Relaxed structures from a DFT study of these cases:
- bis(acetylacetonato)dicarbonylruthenium adsorbed on a full inhibitor layer of aniline (bound by aniline → C6H6N* + ½ H2; 5.4 per nm²) on bare Cu(111)
- the reaction [C6H6N]* + Ru(acac)2(CO)2 → acac* + [C6H6N]Ru(acac)(CO)2 (Ru(acac)2(CO)2 = bis(acetylacetonato)dicarbonylruthenium) at a full inhibitor layer of aniline (bound by aniline → C6H6N* + ½ H2; 5.4 per nm²) on bare Cu(111)
- bis(acetylacetonato)dicarbonylruthenium adsorbed on a full inhibitor layer of aniline (bound by aniline → C6H6N* + ½ H2; 5.4 per nm²), less one molecule per cell, on bare Cu(111)
- the reaction Ru(acac)2(CO)2 → Ru(acac)(CO)2* + acac* (Ru(acac)2(CO)2 = bis(acetylacetonato)dicarbonylruthenium) at a full inhibitor layer of aniline (bound by aniline → C6H6N* + ½ H2; 5.4 per nm²), less one molecule per cell, on bare Cu(111)
- the reaction [C6H6N]* + Ru(acac)2(CO)2 → acac* + [C6H6N]Ru(acac)(CO)2 (Ru(acac)2(CO)2 = bis(acetylacetonato)dicarbonylruthenium) at a full inhibitor layer of aniline (bound by aniline → C6H6N* + ½ H2; 5.4 per nm²), less one molecule per cell, on bare Cu(111)

They can include metastable forms and reference structures, such as a clean host or a free molecule. Learned potentials proposed many of the starting structures, and made any amorphous part.

A slab (C60Cu108H62N8O6Ru), relaxed in r2SCAN+rVV10 with the first 54 atoms held:
245
Lattice="13.0813 0 0 -6.5407 11.3288 0 0 0 32.5" pbc="T T F"
Cu 2.907 0 6
Cu 7.267 0 6
Cu 11.628 0 6
Cu 0.727 1.259 6
Cu 5.087 1.259 6
Cu 9.448 1.259 6
Cu -1.454 2.518 6
Cu 2.907 2.518 6
Cu 7.267 2.518 6
Cu 0.727 3.776 6
Cu 5.087 3.776 6
Cu 9.448 3.776 6
Cu -1.454 5.035 6
Cu 2.907 5.035 6
Cu 7.267 5.035 6
Cu -3.634 6.294 6
Cu 0.727 6.294 6
Cu 5.087 6.294 6
Cu -1.454 7.553 6
Cu 2.907 7.553 6
Cu 7.267 7.553 6
Cu -3.634 8.811 6
Cu 0.727 8.811 6
Cu 5.087 8.811 6
Cu -5.814 10.07 6
Cu -1.453 10.07 6
Cu 2.907 10.07 6
Cu 1.454 0 8.056
Cu 5.814 0 8.056
Cu 10.174 0 8.056
Cu -0.727 1.259 8.056
Cu 3.634 1.259 8.056
Cu 7.994 1.259 8.056
Cu 1.454 2.518 8.056
Cu 5.814 2.518 8.056
Cu 10.174 2.518 8.056
Cu -0.727 3.776 8.056
Cu 3.634 3.776 8.056
Cu 7.994 3.776 8.056
Cu -2.907 5.035 8.056
Cu 1.454 5.035 8.056
Cu 5.814 5.035 8.056
Cu -0.727 6.294 8.056
Cu 3.634 6.294 8.056
Cu 7.994 6.294 8.056
Cu -2.907 7.553 8.056
Cu 1.454 7.553 8.056
Cu 5.814 7.553 8.056
Cu -5.087 8.811 8.056
Cu -0.727 8.811 8.056
Cu 3.634 8.811 8.056
Cu -2.907 10.07 8.056
Cu 1.454 10.07 8.056
Cu 5.814 10.07 8.056
Cu 8.681 0.004 10.064
Cu 6.527 1.213 10.089
Cu 2.172 1.283 10.141
Cu 10.898 1.257 10.099
Cu 4.347 2.503 10.087
Cu 8.716 2.523 10.085
Cu 10.894 3.746 10.091
Cu 2.183 3.779 10.111
Cu 6.49 3.751 10.095
Cu 0.016 5.044 10.077
Cu 4.327 5.006 10.135
Cu 8.744 4.997 10.131
Cu -2.226 6.277 10.096
Cu 2.192 6.318 10.121
Cu 6.561 6.274 10.089
Cu 0.024 7.546 10.132
Cu 4.369 7.54 10.078
Cu -2.193 8.791 10.07
Cu 2.171 8.801 10.078
Cu -0.04 10.045 10.128
Cu 4.387 10.04 10.063
Cu -4.352 10.056 10.115
Cu -6.518 11.32 10.097
Cu -2.229 11.307 10.126
Cu -0.023 2.475 10.159
Cu 8.72 7.543 10.155
Cu 6.54 8.746 10.167
Cu -1.432 5.038 12.024
Cu -1.444 7.499 12.041
Cu 2.919 10.16 11.975
Cu 11.632 0.008 12.063
Cu 5.084 1.217 12.065
Cu 9.417 1.226 12.084
Cu 7.256 2.447 12.064
Cu 0.715 3.761 12.072
Cu 7.256 4.926 12.056
Cu 5.122 6.249 12.054
Cu 3.025 7.663 12.126
Cu -1.557 10.032 12.148
Cu 7.263 10.014 12.075
Cu 2.824 0.08 12.203
Cu -1.453 2.533 12.241
Cu 2.96 2.61 12.174
Cu 5.116 3.74 12.246
Cu 9.432 3.663 12.237
Cu 2.847 5.16 12.18
Cu 9.437 6.21 12.246
Cu 0.703 6.301 12.236
Cu -3.617 8.786 12.174
Cu 0.788 8.801 12.177
Cu 5.152 8.819 12.229
Cu 0.676 11.31 12.225
Cu 0.69 1.243 12.279
Cu 7.277 7.433 12.3
N 3.961 3.318 13.832
N 1.891 5.986 13.818
N 3.885 8.603 13.767
N -2.617 9.364 13.833
N 0.534 10.064 13.753
N 1.815 0.767 13.881
N 10.776 3.313 13.863
H 7.298 4.215 13.948
N 8.374 6.736 13.895
H -1.486 6.871 14.008
H 2.333 6.877 14.039
H 3.399 9.48 13.968
H -0.376 9.645 13.955
H 3.507 4.194 14.088
H -2.334 4.317 14.052
H 7.105 9.689 14.079
H 5.171 0.899 14.242
H 2.276 1.625 14.179
H -3.057 10.222 14.163
H 0.726 3.579 14.278
H 5.104 6.243 14.332
H -4.301 7.599 14.253
H 11.647 0.803 14.378
H 8.314 0.985 14.534
C 7.6 4.626 14.919
C 1.514 0.053 15.049
C 8.143 5.912 15.009
C -1.679 7.372 14.963
C 4.291 8.125 15.023
C -2.254 8.648 14.991
C -5.644 10.128 15.028
C 1.071 10.342 15.027
C 4.931 1.465 15.146
C 4.324 2.721 15.05
C 10.909 2.694 15.114
C 1.553 5.423 15.054
C 0.968 4.159 15.173
C 4.892 6.877 15.197
C 8.2 0.243 15.323
C 11.396 1.388 15.264
H 0.427 8.464 15.842
H 6.991 2.838 15.917
C 7.411 3.828 16.036
H 3.615 9.894 16.033
H -0.914 5.714 16.073
C -1.354 6.7 16.132
H 6.767 8.43 16.128
C 0.876 9.423 16.066
C 4.047 3.405 16.245
H 3.574 4.375 16.197
H 10.237 4.429 16.184
C 1.836 6.134 16.232
H 2.293 7.112 16.164
C 4.057 8.913 16.158
C 7.226 9.406 16.189
C 1.884 0.568 16.303
C 10.626 3.423 16.279
C 8.476 6.367 16.296
C -2.492 9.213 16.252
H -2.95 10.19 16.304
C 5.249 0.926 16.386
H 2.374 1.531 16.354
C 0.688 3.629 16.421
H -4.183 7.355 16.41
H -0.822 11.283 16.438
C 11.614 0.855 16.524
H 0.246 2.647 16.488
C 5.214 6.428 16.468
C 8.521 0.565 16.632
H 5.675 5.46 16.582
H 5.472 11.183 16.611
H 8.918 1.546 16.846
C 7.738 4.302 17.303
C 8.271 5.58 17.42
C -1.592 7.281 17.373
C -2.171 8.543 17.422
C 4.374 8.456 17.426
C 1.219 9.743 17.368
C -5.479 9.926 17.424
C 4.372 2.867 17.477
C 10.846 2.886 17.537
C 1.546 5.601 17.476
C -4.881 11.179 17.47
C 4.975 1.618 17.56
C 0.967 4.344 17.581
C 4.951 7.203 17.593
C 11.348 1.596 17.671
C 1.765 10.988 17.663
H 1.056 9.007 18.149
H 7.58 3.676 18.174
H -1.341 6.743 18.28
H 4.178 9.095 18.28
H 7.438 9.351 18.326
H 1.996 0.255 18.418
H 4.148 3.436 18.374
H 10.618 3.487 18.411
H 8.537 5.98 18.391
H 1.78 6.181 18.363
H -2.401 9.007 18.376
H 5.232 1.188 18.52
H 0.727 3.922 18.548
H 11.517 1.16 18.649
H 5.218 6.837 18.577
H 2.027 11.254 18.681
H 0.628 1.721 19.327
H -0.815 10.369 19.347
O 7.529 7.554 20.252
C 0.694 1.969 20.388
C -0.492 10.428 20.386
H 1.639 2.499 20.531
H 0.196 11.261 20.506
H 0.038 9.496 20.605
H -0.136 2.622 20.653
C 7.993 8.354 20.932
O -2.601 9.691 21.045
O -4.844 11.265 20.953
C 0.715 0.709 21.199
C -1.681 10.536 21.295
C 12.783 0.479 22.136
Ru -4.367 9.611 22.091
H 12.007 1.227 22.203
C 4.875 0.169 22.313
H 5.746 0.807 22.356
C 6.138 10.72 23.012
O 6.953 9.75 23.137
C -3.776 8.216 23.165
C 3.894 0.384 23.287
O -3.733 11.063 23.414
H 4.414 9.712 23.747
H 10.824 0.156 23.826
O -3.408 7.355 23.827
C 4.958 10.639 23.939
H 5.026 2.008 24.164
H 3.256 2.173 24.236
C 4.09 1.472 24.303
H 5.316 10.593 24.968
H 4.061 1.039 25.304

A slab (C60Cu108H62N8O6Ru), relaxed in r2SCAN+rVV10 with the first 54 atoms held:
245
Lattice="13.0813 0 0 -6.5407 11.3288 0 0 0 32.5" pbc="T T F"
Cu 2.907 0 6
Cu 7.267 0 6
Cu 11.628 0 6
Cu 0.727 1.259 6
Cu 5.087 1.259 6
Cu 9.448 1.259 6
Cu -1.454 2.518 6
Cu 2.907 2.518 6
Cu 7.267 2.518 6
Cu 0.727 3.776 6
Cu 5.087 3.776 6
Cu 9.448 3.776 6
Cu -1.454 5.035 6
Cu 2.907 5.035 6
Cu 7.267 5.035 6
Cu -3.634 6.294 6
Cu 0.727 6.294 6
Cu 5.087 6.294 6
Cu -1.454 7.553 6
Cu 2.907 7.553 6
Cu 7.267 7.553 6
Cu -3.634 8.811 6
Cu 0.727 8.811 6
Cu 5.087 8.811 6
Cu -5.814 10.07 6
Cu -1.453 10.07 6
Cu 2.907 10.07 6
Cu 1.454 0 8.056
Cu 5.814 0 8.056
Cu 10.174 0 8.056
Cu -0.727 1.259 8.056
Cu 3.634 1.259 8.056
Cu 7.994 1.259 8.056
Cu 1.454 2.518 8.056
Cu 5.814 2.518 8.056
Cu 10.174 2.518 8.056
Cu -0.727 3.776 8.056
Cu 3.634 3.776 8.056
Cu 7.994 3.776 8.056
Cu -2.907 5.035 8.056
Cu 1.454 5.035 8.056
Cu 5.814 5.035 8.056
Cu -0.727 6.294 8.056
Cu 3.634 6.294 8.056
Cu 7.994 6.294 8.056
Cu -2.907 7.553 8.056
Cu 1.454 7.553 8.056
Cu 5.814 7.553 8.056
Cu -5.087 8.811 8.056
Cu -0.727 8.811 8.056
Cu 3.634 8.811 8.056
Cu -2.907 10.07 8.056
Cu 1.454 10.07 8.056
Cu 5.814 10.07 8.056
Cu 8.681 0.004 10.063
Cu 6.527 1.213 10.089
Cu 2.172 1.283 10.141
Cu 10.898 1.257 10.099
Cu 4.346 2.503 10.087
Cu 8.715 2.523 10.086
Cu 10.894 3.746 10.091
Cu 2.183 3.779 10.111
Cu 6.489 3.751 10.095
Cu 0.015 5.044 10.077
Cu 4.327 5.006 10.135
Cu 8.744 4.997 10.132
Cu -2.226 6.277 10.095
Cu 2.192 6.318 10.121
Cu 6.561 6.273 10.089
Cu 0.024 7.546 10.131
Cu 4.369 7.54 10.078
Cu -2.193 8.791 10.07
Cu 2.171 8.801 10.078
Cu -0.041 10.045 10.128
Cu 4.387 10.04 10.063
Cu -4.352 10.056 10.115
Cu -6.518 11.32 10.097
Cu -2.229 11.308 10.126
Cu -0.023 2.476 10.158
Cu 8.72 7.543 10.155
Cu 6.54 8.746 10.167
Cu -1.433 5.039 12.024
Cu -1.445 7.5 12.041
Cu 2.918 10.16 11.975
Cu 11.631 0.009 12.063
Cu 5.084 1.218 12.065
Cu 9.417 1.226 12.084
Cu 7.256 2.448 12.064
Cu 0.715 3.762 12.072
Cu 7.256 4.926 12.057
Cu 5.122 6.249 12.054
Cu 3.024 7.663 12.126
Cu -1.557 10.032 12.147
Cu 7.262 10.014 12.074
Cu 2.823 0.081 12.203
Cu -1.454 2.533 12.242
Cu 2.96 2.611 12.175
Cu 5.115 3.74 12.248
Cu 9.432 3.663 12.24
Cu 2.847 5.16 12.18
Cu 9.437 6.21 12.246
Cu 0.703 6.301 12.236
Cu -3.618 8.786 12.173
Cu 0.787 8.801 12.177
Cu 5.152 8.82 12.229
Cu 0.675 11.311 12.224
Cu 0.689 1.244 12.278
Cu 7.277 7.433 12.299
N 3.96 3.319 13.834
N 1.891 5.987 13.818
N 3.884 8.607 13.765
N -2.618 9.365 13.832
N 0.534 10.067 13.752
N 1.812 0.768 13.88
N 10.776 3.317 13.863
N 8.374 6.737 13.894
H 7.298 4.216 13.952
H -1.483 6.873 14.01
H 2.333 6.878 14.039
H 3.398 9.484 13.966
H -0.376 9.649 13.954
H 3.506 4.195 14.09
H -2.329 4.321 14.051
H 7.098 9.692 14.079
H 5.17 0.9 14.242
H 2.274 1.625 14.179
H -3.058 10.223 14.161
H 0.725 3.58 14.281
H 5.101 6.246 14.332
H -4.302 7.6 14.252
H 11.646 0.807 14.384
H 8.312 0.989 14.532
C 7.599 4.629 14.923
C 1.511 0.054 15.049
C 8.141 5.916 15.011
C -1.678 7.375 14.964
C 4.289 8.129 15.022
C -2.255 8.65 14.99
C -5.649 10.13 15.027
C 1.071 10.346 15.026
C 4.93 1.464 15.147
C 4.323 2.72 15.052
C 10.907 2.699 15.116
C 1.552 5.425 15.054
C 0.967 4.162 15.175
C 4.889 6.881 15.197
C 8.197 0.248 15.322
C 11.393 1.394 15.268
H 0.43 8.467 15.841
H 6.987 2.845 15.924
C 7.407 3.835 16.042
H 3.614 9.9 16.031
H -0.914 5.718 16.077
C -1.354 6.704 16.134
H 6.763 8.431 16.127
C 0.876 9.427 16.065
C 4.046 3.403 16.248
H 3.572 4.373 16.202
H 10.234 4.436 16.182
C 1.836 6.137 16.231
H 2.293 7.115 16.163
C 4.054 8.918 16.157
C -2.494 9.216 16.25
C 7.223 9.407 16.188
C 1.881 0.568 16.303
C 10.622 3.43 16.279
C 8.473 6.373 16.296
H -2.953 10.193 16.301
C 5.248 0.924 16.386
H 2.371 1.532 16.354
C 0.686 3.633 16.424
H -4.185 7.362 16.408
H -0.823 11.281 16.437
C 11.61 0.862 16.53
H 0.243 2.651 16.492
C 5.209 6.432 16.469
C 8.515 0.572 16.631
H 5.669 5.463 16.584
H 5.468 11.19 16.619
H 8.91 1.554 16.845
C 7.733 4.311 17.308
C 8.266 5.59 17.422
C -1.594 7.286 17.375
C -2.174 8.548 17.421
C 4.37 8.46 17.425
C 1.217 9.748 17.367
C -5.48 9.925 17.423
C 4.372 2.863 17.48
C 10.84 2.894 17.538
C 1.545 5.607 17.476
C -4.883 11.179 17.469
C 4.975 1.614 17.561
C 0.965 4.35 17.583
C 4.945 7.207 17.593
C 11.341 1.605 17.675
C 1.757 10.996 17.662
H 1.055 9.013 18.148
H 7.573 3.688 18.18
H -1.345 6.75 18.283
H 4.174 9.1 18.279
H 7.441 9.348 18.325
H 1.996 0.254 18.416
H 4.149 3.433 18.377
H 10.61 3.497 18.411
H 8.531 5.992 18.393
H 1.779 6.188 18.362
H -2.406 9.013 18.374
H 5.234 1.183 18.521
H 0.724 3.931 18.551
H 5.211 6.841 18.577
H 11.506 1.17 18.655
H 2.013 11.265 18.681
H 0.579 1.723 19.322
H -0.779 10.381 19.388
O 7.395 7.57 20.252
C 0.817 1.974 20.359
H 1.825 2.392 20.359
H -0.171 9.103 20.417
C -0.484 10.149 20.413
H 0.105 2.719 20.71
H 0.354 10.783 20.694
C 7.893 8.348 20.933
O -4.798 11.24 20.954
O -2.637 9.546 21.059
C 0.796 0.729 21.192
C -1.659 10.316 21.331
C -0.227 0.553 22.132
Ru -4.409 9.565 22.097
H 12.115 1.338 22.194
H 5.876 0.493 22.432
C -1.583 11.255 22.367
C 6.156 10.806 23.013
O 6.92 9.796 23.142
C -3.901 8.141 23.174
C 3.977 0.213 23.323
O -3.7 10.979 23.423
H 10.877 0.332 23.814
O -3.583 7.262 23.839
H 4.396 9.883 23.772
C 4.976 10.791 23.943
H 3.517 2.089 24.203
C 4.237 1.28 24.346
H 5.245 1.683 24.282
H 5.334 10.752 24.973
H 4.064 0.874 25.343

A slab (C60Cu108H62N8O6Ru), relaxed in r2SCAN+rVV10 with the first 54 atoms held:
245
Lattice="13.0813 0 0 -6.5407 11.3288 0 0 0 32.5" pbc="T T F"
Cu 2.907 0 6
Cu 7.267 0 6
Cu 11.628 0 6
Cu 0.727 1.259 6
Cu 5.087 1.259 6
Cu 9.448 1.259 6
Cu -1.454 2.518 6
Cu 2.907 2.518 6
Cu 7.267 2.518 6
Cu 0.727 3.776 6
Cu 5.087 3.776 6
Cu 9.448 3.776 6
Cu -1.454 5.035 6
Cu 2.907 5.035 6
Cu 7.267 5.035 6
Cu -3.634 6.294 6
Cu 0.727 6.294 6
Cu 5.087 6.294 6
Cu -1.454 7.553 6
Cu 2.907 7.553 6
Cu 7.267 7.553 6
Cu -3.634 8.811 6
Cu 0.727 8.811 6
Cu 5.087 8.811 6
Cu -5.814 10.07 6
Cu -1.453 10.07 6
Cu 2.907 10.07 6
Cu 1.454 0 8.056
Cu 5.814 0 8.056
Cu 10.174 0 8.056
Cu -0.727 1.259 8.056
Cu 3.634 1.259 8.056
Cu 7.994 1.259 8.056
Cu 1.454 2.518 8.056
Cu 5.814 2.518 8.056
Cu 10.174 2.518 8.056
Cu -0.727 3.776 8.056
Cu 3.634 3.776 8.056
Cu 7.994 3.776 8.056
Cu -2.907 5.035 8.056
Cu 1.454 5.035 8.056
Cu 5.814 5.035 8.056
Cu -0.727 6.294 8.056
Cu 3.634 6.294 8.056
Cu 7.994 6.294 8.056
Cu -2.907 7.553 8.056
Cu 1.454 7.553 8.056
Cu 5.814 7.553 8.056
Cu -5.087 8.811 8.056
Cu -0.727 8.811 8.056
Cu 3.634 8.811 8.056
Cu -2.907 10.07 8.056
Cu 1.454 10.07 8.056
Cu 5.814 10.07 8.056
Cu 8.68 0.007 10.057
Cu 6.534 1.219 10.086
Cu 2.179 1.284 10.136
Cu 10.903 1.263 10.083
Cu -0.011 2.482 10.128
Cu 4.346 2.507 10.084
Cu 8.73 2.538 10.09
Cu -2.17 3.774 10.116
Cu 2.171 3.788 10.108
Cu 6.488 3.751 10.091
Cu -0.031 5.044 10.126
Cu 4.319 5.006 10.136
Cu 8.75 5.001 10.129
Cu -2.214 6.238 10.15
Cu 2.178 6.316 10.121
Cu 6.558 6.273 10.081
Cu 0.012 7.531 10.126
Cu 4.363 7.538 10.076
Cu -2.192 8.782 10.069
Cu 2.168 8.8 10.072
Cu -0.039 10.045 10.122
Cu 4.386 10.039 10.058
Cu -4.348 10.053 10.113
Cu -6.514 11.324 10.09
Cu -2.226 11.306 10.122
Cu -4.35 7.537 10.152
Cu 6.536 8.746 10.159
Cu 11.634 0 12.046
Cu 7.263 4.929 12.045
Cu 5.12 6.248 12.048
Cu -1.454 7.49 12.025
Cu 2.91 10.161 11.965
Cu 5.091 1.225 12.053
Cu 9.419 1.227 12.066
Cu 7.27 2.456 12.063
Cu 0.721 3.747 12.054
Cu 3.03 7.668 12.126
Cu -1.561 10.04 12.141
Cu 7.265 10.015 12.064
Cu 2.834 0.077 12.193
Cu -1.434 2.508 12.151
Cu 2.977 2.626 12.166
Cu 5.128 3.749 12.25
Cu 9.462 3.688 12.244
Cu 2.831 5.174 12.181
Cu 9.397 6.237 12.228
Cu 0.673 6.287 12.205
Cu -3.609 8.794 12.177
Cu 0.775 8.791 12.157
Cu 5.149 8.825 12.232
Cu 0.673 11.308 12.224
Cu 0.708 1.242 12.264
Cu 7.258 7.452 12.265
N 10.911 3.446 13.705
N 3.977 3.34 13.847
H -1.916 4.428 13.799
N 1.821 6.015 13.822
N 3.866 8.629 13.778
N 0.529 10.059 13.763
N 1.845 0.777 13.88
N 8.353 6.772 13.926
N -2.678 9.336 13.918
H 7.483 4.19 14.022
H -1.584 6.851 14.035
H 2.234 6.923 14.032
H 3.395 9.517 13.96
H -0.357 9.589 13.952
H 3.527 4.215 14.11
H 7.028 9.765 14.127
H 5.197 0.923 14.2
H 2.325 1.63 14.16
H -3.095 10.211 14.23
H 11.675 0.93 14.313
H 0.673 3.611 14.252
H -4.386 7.672 14.252
H 5.064 6.274 14.354
H 8.297 0.985 14.536
C 4.351 2.728 15.048
C 10.94 2.845 14.976
C 7.651 4.669 14.99
C 8.077 6.004 15.037
C -1.705 7.362 14.996
C 4.244 8.154 15.036
C -2.296 8.64 15.041
C 1.055 10.344 15.033
C 1.512 0.106 15.058
C 4.956 1.468 15.116
C 1.545 5.423 15.052
C -5.713 10.214 15.066
C 11.388 1.531 15.176
C 0.959 4.157 15.156
C 4.839 6.903 15.219
C 8.177 0.249 15.33
H 0.458 8.456 15.844
H 7.111 2.887 16.03
H 10.153 4.552 15.964
H 3.571 9.927 16.044
C 10.584 3.566 16.124
C 7.448 3.912 16.136
H -0.703 5.795 16.064
C -1.239 6.731 16.149
C 0.872 9.427 16.078
H 3.603 4.351 16.237
C 1.864 6.096 16.246
H 2.307 7.082 16.197
H 6.539 8.631 16.215
C 3.995 8.939 16.174
C 1.888 0.637 16.305
C 5.256 0.892 16.342
H 2.426 1.574 16.334
C 4.082 3.382 16.262
C 8.221 6.567 16.34
C -2.495 9.206 16.328
C 7.082 9.562 16.253
H 0.277 2.608 16.445
C 0.728 3.585 16.394
H 8.327 7.643 16.423
H -3.003 10.159 16.398
H -0.827 11.244 16.37
C 11.55 1.014 16.453
C 5.124 6.446 16.495
H 11.932 0.01 16.567
C 8.488 0.577 16.64
H 5.562 5.468 16.612
H 8.882 1.56 16.85
Cu -3.038 6.23 17.166
C 10.752 3.057 17.403
C 7.649 4.444 17.402
C -1.377 7.346 17.423
C 4.281 8.473 17.446
C 1.196 9.755 17.382
C 4.984 1.551 17.535
C 4.4 2.811 17.483
C 1.636 5.514 17.482
C 8.019 5.791 17.508
C -2.045 8.594 17.475
C -5.626 10.1 17.482
C -4.956 11.318 17.492
C 11.265 1.778 17.58
C 1.07 4.247 17.568
C 4.844 7.214 17.62
C 1.728 11.006 17.676
H 1.045 9.021 18.167
H 10.453 3.653 18.261
H 7.471 3.859 18.294
H -0.836 6.96 18.278
H 4.072 9.11 18.298
H 1.891 0.445 18.428
H 4.171 3.359 18.392
H 1.923 6.06 18.376
H -2.184 9.09 18.43
H 7.209 9.583 18.4
H 5.225 1.076 18.479
H 0.904 3.766 18.524
H 7.977 6.286 18.475
H 11.414 1.367 18.572
H 5.074 6.836 18.609
H 1.985 11.271 18.696
H -1.093 4.962 19.279
H 7.703 2.038 19.5
H 6.15 2.559 20.135
C -0.776 5.156 20.303
H 0.174 5.686 20.302
O 7.124 7.987 20.346
C 7.124 2.163 20.42
H -0.627 4.179 20.774
O -3.031 5.485 20.827
H 7.013 1.182 20.88
C 7.647 7.182 20.976
O 7.567 4.358 21.075
C -1.843 5.881 21.064
C 7.824 3.135 21.325
C -1.471 6.876 21.974
H -0.421 7.129 22.01
Ru 8.455 5.918 22.07
C 8.676 2.633 22.318
H 8.761 1.557 22.373
C -2.306 7.554 22.87
O -3.552 7.369 23.051
C 9.432 3.368 23.234
C 7.033 6.102 23.249
O 9.467 4.637 23.331
H -0.696 8.862 23.482
C -1.712 8.601 23.768
H -2.342 9.491 23.759
O 6.157 6.211 23.982
H 10.288 1.567 24.075
H 11.325 3.013 24.133
C 10.302 2.645 24.221
H -1.708 8.221 24.793
H 9.966 2.879 25.233
